Calculated properties

## amorphous In-Ga-Zn-O (In:Ga:Zn = 3:1:2), O atom (bonded to 2 In, 1 Ga and 1 Zn; 3.40 Å from the defect) at an O vacancy holding two H (charge +2; as one H on metal and a hydroxyl; the missing O was bonded to 4 In; nearest metals In at 2.1 Å, In at 2.3 Å, In at 2.3 Å, In at 2.6 Å and Ga at 3.5 Å)
HSE06 on r2SCAN geometries results
remark: such values missed their lab check; a learned potential made the glass
oxygen-17 quadrupolar coupling C_Q: 1.35 MHz

## dangling bond on an As atom bonded to two Ga and one As, near the interface of Al2O3 deposited on the As-terminated GaAs(001) surface, 1.6 Å into the GaAs from interface 2, the lower As-terminated (001) face of GaAs against Al2O3, total charge 0, reaction: As-H + H2O → As-OH + H2
HISS results
remark: one path at one site in one model; an end point may not be fully relaxed; not checked against measurements
energy of the final state with respect to the neutral passivated site alone and a free H2O molecule: 0.07 eV